First-principles data

Within rev-vdW-DF2, orthorhombic Li2 O2 Pt1 (space group Immm) (same cell size and shape as Li2NiO2) is found to have a calculated smallest direct gap of 1.802 eV.
monoclinic Br4 Cs2 In1 K1 (space group P2/m) (at 4.5 gigapascals) was studied in HSE06, where its calculated smallest direct gap equals 3.635 eV.